Compound	Space group	Method	Result
cubic TiW<sub>3</sub>	Fm-3m, cubic	the Boltzmann equation for a metal (on r²SCAN's electron-phonon coupling, with PBEsol's spin-orbit correction)	mean free path of electrons at 300 K in r2SCAN, with any correction for spin-orbit coupling 8.7 nm; phonon-limited resistivity at 300 K in r2SCAN, with any correction for spin-orbit coupling 8.33 μΩ cm; resistivity at 300 K of a square wire 8 nm wide in r2SCAN, with any correction for spin-orbit coupling 17.3 μΩ cm; Drude lifetime of the electrons at 300 K in r2SCAN, with any correction for spin-orbit coupling 11.4 fs; ratio of the highest to the lowest resistivity by direction in r2SCAN, with any correction for spin-orbit coupling 1.00; phonon-limited resistivity at 300 K along the best direction in r2SCAN, with any correction for spin-orbit coupling 8.33 μΩ cm
Nb2B3	Cmcm	phonons alone in r²SCAN, at 300 K	mean free path of electrons at 300 K in r2SCAN, with any correction for spin-orbit coupling 9.8 nm; phonon-limited resistivity at 300 K 11.90 μΩ cm
tetragonal Cu<sub>3</sub>BSe<sub>4</sub>	I-42m, tetragonal	phonons alone in r²SCAN, at 300 K	mean free path of electrons at 300 K in r2SCAN, with any correction for spin-orbit coupling 7.6 nm; phonon-limited resistivity at 300 K in r2SCAN, with any correction for spin-orbit coupling 32.47 μΩ cm
hexagonal Zr<sub>5</sub>AlSb<sub>3</sub>	P6<sub>3</sub>/mcm, hexagonal	the Boltzmann equation for a metal (on r²SCAN's electron-phonon coupling, with PBEsol's spin-orbit correction)	mean free path of electrons at 300 K in r2SCAN, with any correction for spin-orbit coupling 5.6 nm; phonon-limited resistivity at 300 K in r2SCAN, with any correction for spin-orbit coupling 71.32 μΩ cm; resistivity at 300 K of a square wire 8 nm wide in r2SCAN, with any correction for spin-orbit coupling 83.7 μΩ cm; Drude lifetime of the electrons at 300 K 14.83 fs; ratio of the highest to the lowest resistivity by direction in r2SCAN, with any correction for spin-orbit coupling 1.51; phonon-limited resistivity at 300 K along the best direction in r2SCAN, with any correction for spin-orbit coupling 55.21 μΩ cm
HfTi3N4	Cmmm	the Boltzmann equation for a metal (on r²SCAN's electron-phonon coupling, with PBEsol's spin-orbit correction)	mean free path of electrons at 300 K in r2SCAN, with any correction for spin-orbit coupling 3.2 nm; phonon-limited resistivity at 300 K in r2SCAN, with any correction for spin-orbit coupling 23.17 μΩ cm; resistivity at 300 K of a square wire 8 nm wide in r2SCAN, with any correction for spin-orbit coupling 27.3 μΩ cm; Drude lifetime of the electrons at 300 K 4.39 fs; ratio of the highest to the lowest resistivity by direction in r2SCAN, with any correction for spin-orbit coupling 1.11; phonon-limited resistivity at 300 K along the best direction in r2SCAN, with any correction for spin-orbit coupling 22.32 μΩ cm
orthorhombic CaAg<sub>4</sub>Al	Cmmm, orthorhombic	phonons alone in r²SCAN, at 300 K	mean free path of electrons at 300 K in r2SCAN, with any correction for spin-orbit coupling 12.1 nm; phonon-limited resistivity at 300 K in r2SCAN, with any correction for spin-orbit coupling 9.84 μΩ cm
trigonal Sc<sub>2</sub>ZrN<sub>3</sub>	P-3m1, trigonal	phonons alone in r²SCAN, at 300 K	mean free path of electrons at 300 K in r2SCAN, with any correction for spin-orbit coupling 9.7 nm; phonon-limited resistivity at 300 K in r2SCAN, with any correction for spin-orbit coupling 18.02 μΩ cm
monoclinic Sc<sub>5</sub>GeSe<sub>5</sub>	C2/m, monoclinic	phonons alone in r²SCAN, at 300 K	mean free path of electrons at 300 K in r2SCAN, with any correction for spin-orbit coupling 12.1 nm; phonon-limited resistivity at 300 K in r2SCAN, with any correction for spin-orbit coupling 28.42 μΩ cm
alpha-titanium	P6<sub>3</sub>/mmc, hexagonal	phonons alone in r²SCAN, at 300 K	mean free path of electrons at 300 K in r2SCAN, with any correction for spin-orbit coupling 2.8 nm; phonon-limited resistivity at 300 K in r2SCAN, with any correction for spin-orbit coupling 46.88 μΩ cm
monoclinic Y<sub>3</sub>NiGe<sub>3</sub>	C2/m, monoclinic	phonons alone in r²SCAN, at 300 K	mean free path of electrons at 300 K in r2SCAN, with any correction for spin-orbit coupling 3.5 nm; phonon-limited resistivity at 300 K 89.02 μΩ cm
cubic NbMo<sub>3</sub>	Fm-3m, cubic	phonons alone in r²SCAN, at 300 K	mean free path of electrons at 300 K in r2SCAN, with any correction for spin-orbit coupling 13.9 nm; phonon-limited resistivity at 300 K in r2SCAN, with any correction for spin-orbit coupling 5.71 μΩ cm
tetragonal Ni<sub>5</sub>GeAs	P4/mmm, tetragonal	phonons alone in r²SCAN, at 300 K	mean free path of electrons at 300 K in r2SCAN, with any correction for spin-orbit coupling 6.3 nm; phonon-limited resistivity at 300 K in r2SCAN, with any correction for spin-orbit coupling 24.45 μΩ cm
rhombohedral Pd<sub>4</sub>As<sub>3</sub>Se<sub>5</sub>	R3, rhombohedral	phonons alone in r²SCAN, at 300 K	mean free path of electrons at 300 K in r2SCAN, with any correction for spin-orbit coupling 6.4 nm; phonon-limited resistivity at 300 K in r2SCAN, with any correction for spin-orbit coupling 50.39 μΩ cm
tetragonal Ta<sub>3</sub>Te<sub>2</sub>	I4/mmm, tetragonal	the Boltzmann equation for a metal (on r²SCAN's electron-phonon coupling, with PBEsol's spin-orbit correction)	mean free path of electrons at 300 K in r2SCAN, with any correction for spin-orbit coupling 4.4 nm; phonon-limited resistivity at 300 K 44.39 μΩ cm; resistivity at 300 K of a square wire 8 nm wide in r2SCAN, with any correction for spin-orbit coupling 39.4 μΩ cm; Drude lifetime of the electrons at 300 K in r2SCAN, with any correction for spin-orbit coupling 7.2 fs; ratio of the highest to the lowest resistivity by direction in r2SCAN, with any correction for spin-orbit coupling 10.47; phonon-limited resistivity at 300 K along the best direction in r2SCAN, with any correction for spin-orbit coupling 31.01 μΩ cm
hexagonal PbTi<sub>3</sub>N<sub>2</sub>	P6<sub>3</sub>/mmc, hexagonal	the Boltzmann equation for a metal (on r²SCAN's electron-phonon coupling, with PBEsol's spin-orbit correction)	mean free path of electrons at 300 K in r2SCAN, with any correction for spin-orbit coupling 2.2 nm; phonon-limited resistivity at 300 K in r2SCAN, with any correction for spin-orbit coupling 50.21 μΩ cm; resistivity at 300 K of a square wire 8 nm wide in r2SCAN, with any correction for spin-orbit coupling 47.5 μΩ cm; Drude lifetime of the electrons at 300 K 4.84 fs; ratio of the highest to the lowest resistivity by direction in r2SCAN, with any correction for spin-orbit coupling 2.55; phonon-limited resistivity at 300 K along the best direction in r2SCAN, with any correction for spin-orbit coupling 40.04 μΩ cm
PdIn	Pm-3m	phonons alone in r²SCAN, at 300 K	mean free path of electrons at 300 K in r2SCAN, with any correction for spin-orbit coupling 9.8 nm; phonon-limited resistivity at 300 K in r2SCAN, with any correction for spin-orbit coupling 10.34 μΩ cm
LaCoGeN	P4/nmm	phonons alone in r²SCAN, at 300 K	mean free path of electrons at 300 K in r2SCAN, with any correction for spin-orbit coupling 4.7 nm; phonon-limited resistivity at 300 K 48.03 μΩ cm
Ti3NbAl2C2	P3m1	phonons alone in r²SCAN, at 300 K	mean free path of electrons at 300 K in r2SCAN, with any correction for spin-orbit coupling 11.7 nm; phonon-limited resistivity at 300 K 20.29 μΩ cm
hexagonal Zr<sub>5</sub>CuPb<sub>3</sub>	P6<sub>3</sub>/mcm, hexagonal	the Boltzmann equation for a metal (on r²SCAN's electron-phonon coupling, with PBEsol's spin-orbit correction)	mean free path of electrons at 300 K in r2SCAN, with any correction for spin-orbit coupling 2.3 nm; phonon-limited resistivity at 300 K in r2SCAN, with any correction for spin-orbit coupling 95.43 μΩ cm; resistivity at 300 K of a square wire 8 nm wide in r2SCAN, with any correction for spin-orbit coupling 47.3 μΩ cm; Drude lifetime of the electrons at 300 K 7.53 fs; ratio of the highest to the lowest resistivity by direction in r2SCAN, with any correction for spin-orbit coupling 5.75; phonon-limited resistivity at 300 K along the best direction in r2SCAN, with any correction for spin-orbit coupling 42.88 μΩ cm
orthorhombic La<sub>4</sub>P<sub>3</sub>Se	Cmmm, orthorhombic	phonons alone in r²SCAN, at 300 K	mean free path of electrons at 300 K in r2SCAN, with any correction for spin-orbit coupling 13.3 nm; phonon-limited resistivity at 300 K in r2SCAN, with any correction for spin-orbit coupling 22.97 μΩ cm
gamma-MoNi<sub>3</sub>	-	phonons alone in r²SCAN, at 300 K	mean free path of electrons at 300 K in r2SCAN, with any correction for spin-orbit coupling 5.5 nm; phonon-limited resistivity at 300 K 21.53 μΩ cm
Ti3CuAl2N	Fd-3m	phonons alone in r²SCAN, at 300 K	mean free path of electrons at 300 K in r2SCAN, with any correction for spin-orbit coupling 2.6 nm; phonon-limited resistivity at 300 K in r2SCAN, with any correction for spin-orbit coupling 170.41 μΩ cm
orthorhombic Ta<sub>6</sub>W<sub>5</sub>Ru	Immm, orthorhombic	the Boltzmann equation for a metal (on r²SCAN's electron-phonon coupling, with PBEsol's spin-orbit correction)	mean free path of electrons at 300 K in r2SCAN, with any correction for spin-orbit coupling 16.0 nm; phonon-limited resistivity at 300 K in r2SCAN, with any correction for spin-orbit coupling 6.97 μΩ cm; resistivity at 300 K of a square wire 8 nm wide in r2SCAN, with any correction for spin-orbit coupling 17.0 μΩ cm; Drude lifetime of the electrons at 300 K 19.19 fs; ratio of the highest to the lowest resistivity by direction in r2SCAN, with any correction for spin-orbit coupling 1.26; phonon-limited resistivity at 300 K along the best direction in r2SCAN, with any correction for spin-orbit coupling 6.11 μΩ cm
orthorhombic Ta<sub>2</sub>BC	Cmcm, orthorhombic	the Boltzmann equation for a metal (on r²SCAN's electron-phonon coupling, with PBEsol's spin-orbit correction)	mean free path of electrons at 300 K in r2SCAN, with any correction for spin-orbit coupling 4.6 nm; phonon-limited resistivity at 300 K 35.02 μΩ cm; resistivity at 300 K of a square wire 8 nm wide in r2SCAN, with any correction for spin-orbit coupling 41.0 μΩ cm; Drude lifetime of the electrons at 300 K in r2SCAN, with any correction for spin-orbit coupling 5.9 fs; ratio of the highest to the lowest resistivity by direction in r2SCAN, with any correction for spin-orbit coupling 1.39; phonon-limited resistivity at 300 K along the best direction in r2SCAN, with any correction for spin-orbit coupling 29.93 μΩ cm
hexagonal Li<sub>2</sub>ZnSi	P6<sub>3</sub>/mmc, hexagonal	phonons alone in r²SCAN, at 300 K	mean free path of electrons at 300 K in r2SCAN, with any correction for spin-orbit coupling 22.4 nm; phonon-limited resistivity at 300 K in r2SCAN, with any correction for spin-orbit coupling 19.99 μΩ cm
Ni2TiIn	Fm-3m	phonons alone in r²SCAN, at 300 K	mean free path of electrons at 300 K in r2SCAN, with any correction for spin-orbit coupling 2.2 nm; phonon-limited resistivity at 300 K in r2SCAN, with any correction for spin-orbit coupling 55.53 μΩ cm
hexagonal Ti<sub>2</sub>SiC	P6<sub>3</sub>/mmc, hexagonal	phonons alone in r²SCAN, at 300 K	mean free path of electrons at 300 K in r2SCAN, with any correction for spin-orbit coupling 7.8 nm; phonon-limited resistivity at 300 K in r2SCAN, with any correction for spin-orbit coupling 17.62 μΩ cm
CrB-type ThRu	-	the Boltzmann equation for a metal (on r²SCAN's electron-phonon coupling, with PBEsol's spin-orbit correction)	mean free path of electrons at 300 K in r2SCAN, with any correction for spin-orbit coupling 4.5 nm; phonon-limited resistivity at 300 K in r2SCAN, with any correction for spin-orbit coupling 41.41 μΩ cm; resistivity at 300 K of a square wire 8 nm wide in r2SCAN, with any correction for spin-orbit coupling 45.6 μΩ cm; Drude lifetime of the electrons at 300 K 8.94 fs; ratio of the highest to the lowest resistivity by direction in r2SCAN, with any correction for spin-orbit coupling 3.60; phonon-limited resistivity at 300 K along the best direction in r2SCAN, with any correction for spin-orbit coupling 30.93 μΩ cm
monoclinic Sc<sub>5</sub>SeS<sub>5</sub>	C2/m, monoclinic	phonons alone in r²SCAN, at 300 K	mean free path of electrons at 300 K in r2SCAN, with any correction for spin-orbit coupling 5.9 nm; phonon-limited resistivity at 300 K in r2SCAN, with any correction for spin-orbit coupling 32.14 μΩ cm
orthorhombic LaMg<sub>4</sub>Pd	Pmma, orthorhombic	phonons alone in r²SCAN, at 300 K	mean free path of electrons at 300 K in r2SCAN, with any correction for spin-orbit coupling 4.0 nm; phonon-limited resistivity at 300 K 51.31 μΩ cm
TaMo2	I4/mmm	the Boltzmann equation for a metal (on r²SCAN's electron-phonon coupling, with PBEsol's spin-orbit correction)	mean free path of electrons at 300 K in r2SCAN, with any correction for spin-orbit coupling 22.8 nm; phonon-limited resistivity at 300 K in r2SCAN, with any correction for spin-orbit coupling 4.42 μΩ cm; resistivity at 300 K of a square wire 8 nm wide in r2SCAN, with any correction for spin-orbit coupling 16.6 μΩ cm; Drude lifetime of the electrons at 300 K in r2SCAN, with any correction for spin-orbit coupling 24.3 fs; ratio of the highest to the lowest resistivity by direction 1.34; phonon-limited resistivity at 300 K along the best direction 4.04 μΩ cm
rhombohedral Ta<sub>2</sub>V<sub>3</sub>Mn	R-3m, rhombohedral	the Boltzmann equation for a metal (on r²SCAN's electron-phonon coupling, with PBEsol's spin-orbit correction)	mean free path of electrons at 300 K in r2SCAN, with any correction for spin-orbit coupling 13.3 nm; phonon-limited resistivity at 300 K in r2SCAN, with any correction for spin-orbit coupling 14.01 μΩ cm; resistivity at 300 K of a square wire 8 nm wide in r2SCAN, with any correction for spin-orbit coupling 24.2 μΩ cm; Drude lifetime of the electrons at 300 K in r2SCAN, with any correction for spin-orbit coupling 23.2 fs; ratio of the highest to the lowest resistivity by direction in r2SCAN, with any correction for spin-orbit coupling 1.30; phonon-limited resistivity at 300 K along the best direction in r2SCAN, with any correction for spin-orbit coupling 11.85 μΩ cm